When a neutral sulfur antisite on the indium site (site 2 of 2) in Ga2In2S3Se [R3m, no. 160] (32 atoms/cell) is calculated with r2SCAN+D3(BJ), the mean outward shift of the defect site's first shell of neighbours is 0.185 Å and the largest shift of a host atom is 0.861 Å.
We ran r2SCAN on a neutral tellurium vacancy defect (next to 1 La and 5 Y) in Y3LaTe4 [Cmmm, no. 65] (48 atoms/cell) and found that its mean outward shift of the defect site's first shell of neighbours is -0.381 Å and its largest shift of a host atom is 1.200 Å.
We ran PBEsol on a neutral Al vacancy in UAl3 [Pm-3m] (32-atom cell) and found that its mean outward shift of the defect site's first shell of neighbours is 0.003 Å and its largest shift of a host atom is 0.050 Å.
We ran r2SCAN on a neutral hafnium antisite on the silver site in AgRh2Hf [P4/mmm, no. 123] (32 atoms/cell) and found that its mean outward shift of the defect site's first shell of neighbours is 0.018 Å and its largest shift of a host atom is 0.136 Å.